Calculated properties

* Al2Ga2As3Sb (space group Pmm2, orthorhombic): PBEsol E_f -0.28 eV/atom
* Mg3CdH2F6 (space group C2/m, monoclinic): PBEsol E_f -2.44 eV/atom
* SnGe2SeTe2 (space group P3m1, trigonal): PBEsol E_f -0.21 eV/atom
* LiZrNbCu (space group Pmm2, orthorhombic): PBE E_f 0.19 eV/atom
* Mn2PAsS6 (space group Cm, monoclinic): PBE+D2 (remark: doubtful: it includes the strain energy of another functional's geometry) E_f -0.35 eV/atom
* SnSi2Ge3N8 (space group Pm, monoclinic): PET-OMat-S+D3(BJ) (machine-learned potential) E_f -0.44 eV/atom
* NiCu2 (space group Fm-3m, cubic): r2SCAN E_f 0.49 eV/atom
* Al3GaN4 (space group P3m1, trigonal): PBE (remark: doubtful: it includes the strain energy of another functional's geometry) E_f -1.14 eV/atom